Computed values

AgBiSb2Te4 (Pmmm) / AM05 (remark: doubtful) / D(E) averaged from about 0.4 eV below to about 0.4 eV above EF 0.484 states/eV per atom
Ba2NiO2F2 (I4/mmm) / PBEsol+DMFT / maximum long-time d-shell magnetic moment in the paramagnetic phase 1.840 μ_B / maximum instantaneous local moment of a d shell 1.885 μ_B
BiSb3P4O4 (P1) / rVV10 (remark: without LO-TO splitting) / maximum zone-center phonon frequency (no LO-TO splitting) 982 1/cm
YCuSn2S4 (P2/m) / DFT-HSE06 / calculated min. direct gap 1.290 eV
Zr2PtRu3Si4 (P-4m2) / PET-OMat-S (machine-learned potential) / cell volume per atom 15.9 Å^3/atom
Ba4AsTe2I (I4/mmm) / DFT-r2SCAN / electron band mass 0.37 m₀
ScGa3Al3N7 (Cm) / DFT-PBEsol / hole conductivity effective mass (directional harmonic mean) 1.095 m₀
TaFeGa5 (P4/mmm) / optPBE-vdW / reflectivity at 589 nm 52.67 % / refractive index at 589 nm 3.333 / extinction coefficient k at 589 nm 3.065 / refractive index at 193 nm 1.185 / extinction coefficient k at 193 nm 3.029
NiAs-type barium monoxide, -2% biaxial strain parallel to (10-10) / DFT-PBEsol (remark: doubtful) / electron band mass 0.52 m₀; vs measured: unstrained BaO (phase not stated): electron mass 0.86 m_e (500 to 700 K, polaron, Hall mobility)
chalcopyrite zinc silicon diphosphide / mBJ / hole conductivity effective mass (directional harmonic mean) 0.396 m₀; vs measured: hole mass 0.4 m_e (300 K, Hall effect)
Ti2W2CoPt3Si8 (C2/m), at 8 GPa / SevenNet-0 (machine-learned potential) (remark: doubtful: it relaxed to a cell whose proportions differ from the given one's by over 8%) / cell volume per atom 13.9 Å^3/atom
Rb2Li2ZrTe4 (C222) / DFT-HSE06 / calculated band gap Eg 2.39 eV